Calculated properties

At the DFT-HSE06 level, K2GeSe4 (P21/c) shows a calculated E_gap of 2.71 eV.